tetragonal CaLa2YRu (P4/mmm) by r²SCAN → average Ca Bader charge 0.88 e, average La Bader charge 0.64 e, average Y Bader charge 0.44 e, average Ru Bader charge -2.44 e
Zr5O2N5 (Cm) by r²SCAN → average Zr Bader charge 2.33 e, average O Bader charge -1.40 e, average N Bader charge -1.77 e
monoclinic Cs2UO2F4 (C2/m) by r²SCAN → electron m* (∥ c) 48 m₀
PbEu3I8 (P3m1) by HSE06 → calculated lowest direct bandgap 2.22 eV